Calculated properties

Task: estimate the r2SCAN+rVV10 result for the reaction SnCl4(g) → SnCl3* + Cl* (dissociative adsorption; SnCl3 goes to the Ge atom and Cl to the Si atom) at neighbouring atoms of two dimers in one row (bare Si and bare Ge) on H-terminated Si(001)-(2×1) except at the reaction site (2.36 nm² cell).
Answer: change in zero-point energy on adsorption, before reaction 0.00 eV and ZPE correction to the reaction energy, separated reactants → product 0.03 eV

Q: What does DFT (r2SCAN) give for interstitial H in non-crystalline In-Zn oxide of metal ratio In:Zn = 1:1 (charge +1, as a hydroxyl whose O is bonded to Zn at 1.99 Å, In at 2.15 Å, In at 2.22 Å, with the next O 1.66 Å from H) (remark: a learned potential made the glass; this method's wavenumbers just missed their lab check)?
A: The calculated harmonic O-H stretch frequency is 3150 cm-1, the length of the O–H bond is 0.995 Å and the Bader charge of H is 0.62 e.

Task: estimate the DD-PBE0 on HSE06 geometries result for C on O's site next to N on O's site in alpha-quartz SiO2 [P3221] (charge 0, spin 1/2, about C1 symmetry, nucleus: N with 1 C at 1.45 Å and 2 Si at 1.75 to 1.76 Å, part of the defect, 1.45 Å from the atom with the most spin).
Answer: ¹⁴N isotropic hyperfine coupling constant 6.38 MHz, nitrogen-14 anisotropic hyperfine parameter (A∥ − a)/2 9.20 MHz, e²Qq/h (¹⁴N) 3.13 MHz and spin density integrated over the atom's Voronoi cell 0.162 electrons

Task: estimate the a collision-limit estimate on r2SCAN-D4//PBE0-D3(BJ) result for the gas-phase reaction GeCl3(Me-amd) → GeCl3 + Me-amd (Me-amd: N,N'-dimethylacetamidinato) (remark: not checked against measurements).
Answer: log10 of an upper bound on the high-pressure rate constant in s⁻¹ at 200 °C -12.4, log10 of an upper bound on the high-pressure rate constant in s⁻¹ at 300 °C -6.7 and log10 of an upper bound on the high-pressure rate constant in s⁻¹ at 400 °C -2.7

Q: What does BEEF-vdW on rescaled rev-vdW-DF2 geometries give for a substitutional Zn impurity at a lattice site 2.1 Å beneath the (110) surface of Mo (remark: the same calculation in rev-vdW-DF2 missed its lab check on pure metals)?
A: The Zn-for-Mo substitution energy vs. solid zinc and molybdenum is 0.65 eV and the segregation energy relative to the equivalent site 4.4 Å below the surface (negative if this site is favored) is 0.13 eV.

Task: estimate the DFT (PBEsol) result for the band of the Al-O stretch of OH bonded to Al (mixed with the motion of the slab's own bonds; 7 modes per cell) on hydroxylated α-Al2O3(0001), with 5.1 terminal OH and 5.1 bridging OH per nm² (1.4 nm² cell) (remark: not checked against measurements).
Answer: I<sub>IR</sub> per cell (E ⊥ surface) 230 km/mol

Q: What does CCSD(T)//ωB97X-D3(BJ) give for the gas-phase dissociative electron attachment e⁻ + SeO3 → SeO2⁻ + O (remark: not checked against measurements)?
A: The thermodynamic energy threshold E<sub>thr</sub> at 0 K is 0.26 eV.

Q: What does LAK + defect scattering theory give for the point defect Ar<sub>Al</sub> in cubic RuAl [Pm-3m, cubic] (remark: not checked against measurements; may not be converged with the cell's size)?
A: The residual resistivity per atomic percent in the dilute limit is 2.32 μΩ cm per at.%.

Task: estimate the DFT (r2SCAN) result for the Vac<sub>N</sub>-H<sub>i</sub> complex in β-Si<sub>3</sub>N<sub>4</sub> [P6<sub>3</sub>/m, hexagonal] (charge +2, on the N site with 3 Si at 1.73 Å) (remark: such values missed their lab check; the frozen core may make Si's shifts 10 to 20% too large).
Answer: Si 2p binding-energy shift from the defect-free crystal in the initial-state approximation (average of 2 atoms 1.8 Å from the defect center) 1.61 eV, defect-induced change in the 2p binding energy of one silicon atom 2.5 Å from the center of the defect (initial-state model, relative to the perfect crystal) 1.85 eV and defect-induced change in the 2p binding energy of one silicon atom 3.3 Å from the center of the defect (initial-state model, relative to the perfect crystal) 0.95 eV

Q: What does rev-vdW-DF2 give for the reaction Al(acac)(CH3)* → Al(CH3)* + acac* on Al/Ir-terminated IrAl(110) (acac: acetylacetonate) (remark: this method puts whole depositions too far uphill)?
A: The energy change of the surface reaction, each species adsorbed on its own is 0.83 eV.

Task: estimate the r2SCAN-D4//ωB97X-D3(BJ) result for the gas-phase ion-pair formation e⁻ + GeH2(SMe2) → GeH(SMe2)⁺ + H⁻ + e⁻ (remark: not checked against measurements).
Answer: thermodynamic energy threshold E<sub>thr</sub> at 0 K 8.58 eV

Q: What does HSE06 (partly with r2SCAN force constants) + T-matrix and Boltzmann transport give for the point defect Br<sub>Ge</sub> in Ge (charge +1, no free-carrier scattering, 1e20 defects/cm³) (remark: the same calculation in r2SCAN missed its lab check on dopants that give free carriers; rough, as its electronic state depends on the k-points; rough, as an atom is too loosely held to be harmonic)?
A: The mode-averaged phonon-defect scattering rate at 0.5 THz with only the interatomic force constants (IFCs) perturbed is 0.15 ns⁻¹, the mode-averaged phonon-defect scattering rate at 1 THz with only the interatomic force constants (IFCs) perturbed is 3.4 ns⁻¹, the mode-averaged phonon-defect scattering rate at 1.5 THz with only the interatomic force constants (IFCs) perturbed is 150 ns⁻¹, the mode-averaged phonon-defect scattering rate at 2 THz with only the interatomic force constants (IFCs) perturbed is 110 ns⁻¹, the mode-averaged phonon-defect scattering rate at 3 THz with only the interatomic force constants (IFCs) perturbed is 89 ns⁻¹ and the mode-averaged phonon-defect scattering rate at 4 THz with only the interatomic force constants (IFCs) perturbed is 74 ns⁻¹.